Simulation summary

compound; symmetry; theory; result
SmAlGe; I4₁md; r2SCAN meta-GGA; DOS(EF) 0.051 per eV per atom
La4Pd3Ge; Pmm2; r2SCAN meta-GGA; "per-atom electron population of the occupied La(5d) states 2.0; lanthanum 5d band centre (filled states only, Fermi level at zero) -2.11 eV; per-atom electron population of the occupied La(4f) states 0.2; lanthanum 4f band centre (filled states only, Fermi level at zero) -1.92 eV; per-atom electron population of the occupied Pd(4d) states 9.2; palladium 4d band centre (filled states only, Fermi level at zero) -3.39 eV"
LaCuTeS; P2₁/c; r2SCAN meta-GGA; elastic tensor component C46 -1.0 GPa
YFe₄B₄; P4₂/n; r2SCAN meta-GGA; "dNN(B–B) 1.73 Å; minimum Fe–B interatomic distance 2.01 Å; minimum Y–B interatomic distance 2.73 Å"
Pd2CuP; Pnma; r2SCAN meta-GGA; "real part of the dielectric constant at a wavelength of 633 nm -2.2; Im(ε) at 633 nm 14"
YBi3O4Cl4; Pmm2; r2SCAN+rVV10; electron band mass 0.35 mₑ
YAcCr2O8; F222; r2SCAN+U shifted to the HSE06 gap; "static refractive index n(0) 2.09; high-frequency relative permittivity 4.36; n(589 nm) 2.32; long-wavelength birefringence 0.150; birefringence at 589 nm 0.187; direct-transition absorption onset at α = 1 × 10⁴ cm⁻¹ 2.30 eV"
Ti₃MnCo₂; P4/mmm; r2SCAN meta-GGA; "CIELAB lightness 79; redness (a*) 0.00; b* (CIELAB color) -2; CIELAB chroma C* 2"
CaSbS₂Br; C2/m; r2SCAN+rVV10; "effective hole mass parallel to b 1.7 mₑ; hole mass 5° off the a-axis 1.9 mₑ; hole effective mass at 5 degrees from the direction perpendicular to the ab plane 5.4 mₑ"
Pt₆B; C2/c; r2SCAN meta-GGA; enthalpy of formation -0.10 eV atom⁻¹
CaFeOSe; Pnma; r2SCAN meta-GGA; "electron effective mass for density of states calculations 5.2 mₑ; CB effective density of states at room temperature 3e+20 cm^-3; energy separation to the next conduction band of the same spin 0.00 eV; effective mass (holes) 35 mₑ; density of states effective mass of holes 28 mₑ; valence-band effective DOS at room temperature 3.7e+21 cm^-3"
Ba2Ag8Se7; Pmn21; r2SCAN meta-GGA; "mean atoms-in-molecules (AIM) charge on Ag 0.28 e; mean atoms-in-molecules (AIM) charge on Ba 1.46 e; mean atoms-in-molecules (AIM) charge on Se -0.74 e"
TiFe4Pt; F-43m; r2SCAN meta-GGA; "mean atoms-in-molecules (AIM) charge on Ti 1.46 e; mean atoms-in-molecules (AIM) charge on Fe -0.06 e; mean atoms-in-molecules (AIM) charge on Pt -1.23 e"
Rb₂Sc₂In₂O₇; P3̄1m; r2SCAN meta-GGA; "zz component of the Rb electric-field-gradient tensor in its principal axis system -7.60 ×10²¹ V/m²; EFG asymmetry (Rb) 0.00; magnitude of the Rb quadrupole coupling constant 24.5 MHz; max. NQR freq. (Rb) 12.3 MHz; zz component of the Sc electric-field-gradient tensor in its principal axis system 1.06 ×10²¹ V/m²; EFG asymmetry (Sc) 0.00"
Y₃Sn₅Bi₂; Cmmm; r2SCAN+rVV10; "zz component of the Bi electric-field-gradient tensor in its principal axis system -24.1 ×10²¹ V/m²; EFG asymmetry (Bi) 0.04; magnitude of the Bi quadrupole coupling constant 245 MHz; max. NQR freq. (Bi) 40.9 MHz"
TiNbI₆; C2/m; r2SCAN+U+rVV10; computed energy gap 0.18 eV